First-principles data

Crystal & Space group & System & Functional & Density of states within about 0.4 eV of the Fermi level [states/eV per atom] \\
\hline
La2Pd4GaAs3 & P-4m2, tetragonal & neutral B at an interstitial site (B_i), simulation box of 30 atoms & r2SCAN & 0.402 \\